formula; space group; case; method; remark; result
Ba1 O13 Ti6; P-1; Pt atom occupying a Ti lattice site (Pt_Ti); r2SCAN, against HSE06's band edges; -; "EC − ED 2.91 eV; acceptor CTL w.r.t. VBM 3.44 eV; distance of the deepest charge transition level from the closer band edge 1.40 eV"
ZrPdGa2; Pnma; -; DFT-r2SCAN; -; enthalpy of formation -0.73 eV per atom
Ir1 La1 Si3; I4mm; single aluminum impurity atom; DFT-r2SCAN; -; "E_sol(Al_Si) -0.51 eV; Si-site substitutional solution enthalpy of Al at solute saturation -0.04 eV; misfit volume of substitutional aluminum on the silicon sublattice 3.0 Å^3"
Er5In2Sb2; Cmce; -; r2SCAN+rVV10; -; "modulus of elasticity in shear 36 GPa; Young's modulus E 91 GPa"
(001) Ge1 Tc2 surface; I4/mmm; -; DFT-r2SCAN; -; specific surface energy 1.56 J/m2
Be15 Cu8 Ga8 Pd1 Te32; P-4; -; HSEsol; -; "calculated density 5.71 g/cc; ΔE vs. competing phases 34 meV/atom"
(010) Ag2 Cd1 S3 Si1 Te1 surface; Cm; -; the study of adsorption in HSE06+D4 (starting from r2SCAN+rVV10's structures); -; CO adsorption energy (HSE06+D4) -0.46 eV
Ge4 Os5 Zn1; P4/mmm; -; RPBE; −0.36 eV on another face; N adsorption energy (RPBE) -0.68 eV
HfZr2C3; P-3m1; (10-12) surface; r2SCAN+rVV10; -; specific surface energy 2.04 J/m2
Ag1 Te2 Tm1; P-3m1; -; r2SCAN+rVV10; -; enthalpy of formation -1.04 eV per atom
K2TiO3; Cmcm; (101) surface; r2SCAN+rVV10; -; specific surface energy 0.69 J/m2
Ba2TaN3; C2/c; (010) surface; band alignment (HSE06, as a correction to r2SCAN+rVV10); -; "lowest energy barrier for charge injection from rutile-phase TiO2 with the HSE06 hybrid functional -5.65 eV; HSE06 hole injection barrier from rutile TiO2 -5.65 eV; electron barrier height Φe from rutile-phase TiO2 at the lowest-energy face calculated with HSE06 5.23 eV"